Crystal	Symmetry	Method	Remark	Formation energy [eV/atom]
Ti₂IrSi₂	P4/mbm	hybrid DFT (HSE06)	doubtful: it includes the strain energy of another functional's geometry	-1.0
In₂PbBr₆	R3	vdW-DF2	-	-1.0